Compound  Case  Functional  Result
gas-phase adduct of Hf(NH₂)₂Cl₂ with NH₃ preceding protonolysis to Hf(NH₂)₃Cl and HCl  singlet state  ωB97X-D3(BJ)  distance between the Hf and Cl atoms whose bond is broken in the reaction 2.40 Å; Mayer bond order of the reaction's scissile Hf–Cl bond 0.98; distance between the H and N atoms whose bond is broken in the reaction 1.02 Å; Mayer bond order of the reaction's scissile H–N bond 0.97; Hf–N distance (bond formed in the reaction) 2.45 Å; Hf-N MBO (bond formed on reaction) 0.31
HfH₃Cl + AlH₃ → HfH₄ + AlH₂Cl (gas-phase ligand exchange)  -  ωB97X-D3(BJ)  reacting Hf-Cl bond length in reactant 1 2.32 Å; MBO of the reacting Hf–Cl bond in reactant 1 1.15; Hf Hirshfeld charge (first reactant) 0.72 e; length of the reacting Al–H bond in the second reactant 1.59 Å; Al–H Mayer bond order in the second reactant (reacting bond) 0.95; Hirshfeld charge on Al in the second reactant 0.49 e
the gas-phase ligand exchange HfCl4 + SiF4 → HfCl3F + SiClF3  -  ωB97X-D3(BJ)  reacting Hf-Cl bond length in reactant 1 2.31 Å; MBO of the reacting Hf–Cl bond in reactant 1 1.17; Hf Hirshfeld charge (first reactant) 0.66 e; length of the reacting Si–F bond in the second reactant 1.57 Å; Si–F Mayer bond order in the second reactant (reacting bond) 1.20; Hirshfeld charge on Si in the second reactant 0.69 e